[HSE06 on r2SCAN geometries] non-crystalline InGaZnO₄ formed by cooling at 270 kelvin per picosecond, Ga atom (bonded to 4 O; 3.51 Å from the defect) at interstitial H (charge -1; as a hydroxyl; nearest metals Ga at 2.5 Å, Ga at 2.6 Å, Zn at 2.6 Å, In at 2.7 Å and Ga at 2.8 Å) (remark: such values missed their lab check; a learned potential made the glass; it may ionize in a larger cell; metals trap two of the electrons, and in HSE06 such forms are almost never as stable as charge +1; includes a lasting rearrangement of the glass; the sign means little, as η is near 1): ⁷¹Ga quadrupole coupling constant (C_Q) = -18.6 MHz